Computed values

ωB97X-D3(BJ) gives gaseous IrCp⁻ (quartet, anion of: (cyclopentadienyl)iridium) a r(Ir-C) (center to ligand) of 2.260 Å.

r2SCAN predicts that a Zn atom (bonded to 5 O at 1.87 to 2.23 Å) in In-Ga-Zn oxide (amorphous, 1:3:6 metal atomic ratio) (quenched structure 1, no defects) (remark: such values missed their lab check; a learned potential made the glass) has a ⁶⁷Zn quadrupole coupling C_Q (eQV_zz/h) of -22.5 MHz and an asymmetry ηQ of the quadrupole coupling tensor of 0.37.

r2SCAN gives the Σ3 (111)[1-10] symmetric tilt grain boundary in fcc Ir (pulled along its normal at 0 K with the lateral lattice held, 12-site bicrystal 2.7 Å across at its narrowest with boundaries 13 Å apart) (remark: not checked against measurements) a change in the ideal tensile strength from the perfect crystal's (that being pulled the same way in its smallest cell) of -10.7 %.

ωB97M-V//ωB97X-D3(BJ) gives the gas-phase reaction of Co(NO) with a free electron to produce Co and the NO⁻ anion (remark: not checked against measurements; the double hybrid and the other functionals disagree; a ground state's spin is unsure; spin-contaminated; lacks the spin-orbit correction) a thermodynamic threshold (T = 0 K) of 1.15 eV.

r2SCAN predicts that tetragonal tantalum arsenide (TaAs) in No. 109 (remark: not checked against measurements) has an area-normalized bulk ballistic conductance G_bal/A along [1-10] at 300 K of 0.0438 ×10¹⁵ S/m².

PBEsol on HSE06 geometries gives a nearest-neighbor Ge_Si–Fe_i pair in diamond cubic Si (charge +1, spin 3/2, about Cs symmetry, nucleus: Fe with 9 Si at 2.41 to 2.79 Å and 1 Ge at 2.83 Å, part of the defect and with the most spin) a net spin within the atom's Voronoi cell of 2.084 electrons.

HSE06 on r2SCAN geometries gives an O atom (bonded to 1 In, 1 Ga and 2 Zn; 2.97 Å from the defect) at an O vacancy holding two H (charge 0; as two H on metals; the missing O was bonded to 1 In, 1 Ga and 2 Zn; nearest metals Ga at 1.9 Å, Zn at 2.1 Å, Zn at 3.1 Å, In at 3.3 Å and In at 3.4 Å) in non-crystalline InGaZnO4 formed by cooling at 270 kelvin per picosecond (remark: such values missed their lab check; a learned potential made the glass; includes a lasting rearrangement of the glass; the sign means little, as η is near 1) an oxygen-17 quadrupolar coupling C_Q of 3.88 MHz.

r2SCAN-D4//ωB97X-D3(BJ) predicts that electron-attachment-induced ligand dissociation of gaseous GeH2(py) into GeH2⁻ and py (py: pyridine) (remark: not checked against measurements) has a thermodynamic threshold (T = 0 K) of -0.11 eV.

r2SCAN+rVV10 predicts that the Ta_Al defect in zinc-blende AlSb has a dNN(Ta–Al) at q = -1 of 2.81 Å, a distance of the Ta atom from the lattice site, charge -1 of 2.52 Å, a dNN(Ta–Al) at q = -2 of 2.66 Å and a distance of the Ta atom from the lattice site, charge -2 of 2.57 Å.

PBE0-D3(BJ) gives gaseous Se(OEt)2 a permanent dipole moment of 0.85 D, an orbital energy of the HOMO of -6.29 eV, a theoretical ΔE_HOMO-LUMO of 5.57 eV, a ZPE of 370.1 kJ/mol, a standard entropy S° at 298 K of 408 J/(mol K) and a strongest infrared absorption peak, harmonic wavenumber of 1069 cm^-1.

ωB97X-D3(BJ) predicts that gaseous Rh(NMe2)2⁻ (singlet, anion of: bis(dimethylamido)rhodium) (remark: a ground state's spin is unsure) has a r(Rh-N) (center to ligand) of 1.942 Å and a N-Rh-N bond angle of 180 deg.

ωB97M-V//ωB97X-D3(BJ) gives the gas-phase abstraction Ti(N(CH3)2)4 + OH → Ti(CH3NCH2)(N(CH3)2)3 + H2O (remark: this method missed its lab check on transition metals' reaction enthalpies) an enthalpy change from reactants to products at 298 K of -127.4 kJ/mol, a reaction Gibbs free energy (T = 100 °C, p = 1 bar) of -135.5 kJ/mol, a reaction Gibbs free energy (T = 200 °C, p = 1 bar) of -137.4 kJ/mol, a reaction Gibbs free energy (T = 300 °C, p = 1 bar) of -139.3 kJ/mol and a reaction Gibbs free energy (T = 400 °C, p = 1 bar) of -141.1 kJ/mol.